one Mo atom on a free-standing octahedral (1T) SnS2 monolayer missing one S atom from its upper face by HSE06+rVV10 on r²SCAN+rVV10 geometries (remark: not checked against measurements; a trap on the path costs more to leave; from below, a trap on the path costs more to leave) => crossing barrier from the upper face to the lower face, with the landed adatom as initial state 0.60 eV, activation energy for passing through the sheet from below, starting from the landing site 0.86 eV
one C atom on free-standing graphene with a divacancy whose 4 rim atoms are replaced by N and O in turn by RPBE-D3(0) on r²SCAN+rVV10 geometries (remark: r2SCAN+rVV10 missed the one such barrier measured; only between two bound sites, not for getting free; assumes that the spin changes freely; leaving the opening costs more; changing places with one of the sheet's atoms may be far easier; partly strain, at r2SCAN+rVV10's lattice constant) => penetration barrier through the sheet from the landing site 1.25 eV
one Se atom on substrate-free graphene with a hexagonal six-vacancy cluster and O_C substitutions at its 6 rim sites by RPBE-D3(0) on r²SCAN+rVV10 geometries (remark: r2SCAN+rVV10 missed the one such barrier measured; the atom probably desorbs more easily than it passes; assumes that the spin changes freely; partly strain, at r2SCAN+rVV10's lattice constant) => penetration barrier through the sheet from the landing site 1.51 eV
one Pb atom on free-standing monolayer 1H-MoS2 with O substituting both S atoms of one column by rev-vdW-DF2 on r²SCAN+rVV10 geometries (remark: not checked against measurements; assumes that the spin changes freely) => penetration barrier through the sheet from the landing site 6.89 eV
single Nb atom on freestanding 1H-MoTe2 monolayer with one Te vacancy in the top Te layer by r²SCAN+rVV10 (remark: not checked against measurements; the top is a crossing of two electronic states; from below, a trap on the path costs more to leave; assumes that the spin changes freely; leaving the opening costs more) => crossing barrier from the upper face to the lower face, with the landed adatom as initial state 3.66 eV, activation energy for passing through the sheet from below, starting from the landing site 0.06 eV
one Ca atom on suspended single-layer 1H-WSe2 with a vacancy cluster of one W plus its six nearest-neighbour Se atoms by HSE06+rVV10 on r²SCAN+rVV10 geometries (remark: not checked against measurements; the empty opening is metastable; leaving the opening costs more) => penetration barrier through the sheet from the landing site 0.08 eV
one Si atom on free-standing graphene with a trivacancy by HSE06-D3(BJ) on r²SCAN+rVV10 geometries (remark: r2SCAN+rVV10 missed the one such barrier measured; bonds of the sheet break open; the top is no saddle, but the path's highest minimum; only between two bound sites, not for getting free; leaving the opening costs more; partly strain, at r2SCAN+rVV10's lattice constant) => penetration barrier through the sheet from the landing site 0.00 eV
one Cd atom on free-standing monolayer 1T-PtSe2 with one Pt vacancy by r²SCAN+rVV10 (remark: not checked against measurements; may not be converged; a trap on the path costs more to leave; from below, a trap on the path costs more to leave; leaving the opening costs more; this method shows no barrier at that structure) => crossing barrier from the upper face to the lower face, with the landed adatom as initial state -0.19 eV